Cs1 S4 Ta2 (space group Pnnm); r2SCAN+rVV10; distance between the nearest tantalum and sulfur atoms 2.45 Å; distance between the nearest cesium and sulfur atoms 3.39 Å
Ga2 Pt4 Sc1 Y1 (space group P6̄m2); r2SCAN; distance between the nearest platinum and gallium atoms 2.59 Å; distance between the nearest scandium and platinum atoms 2.85 Å; distance between the nearest yttrium and platinum atoms 2.93 Å
Ca2Pb3SnTe6 (space group C2/m); r2SCAN+rVV10; distance between the nearest tin and tellurium atoms 3.17 Å; distance between the nearest calcium and tellurium atoms 3.18 Å; distance between the nearest lead and tellurium atoms 3.25 Å
Ba1 Pa1 Rb1 S4 (space group I4mm); r2SCAN+rVV10; distance between the nearest protactinium and sulfur atoms 2.55 Å; distance between the nearest barium and sulfur atoms 3.11 Å; distance between the nearest rubidium and sulfur atoms 3.17 Å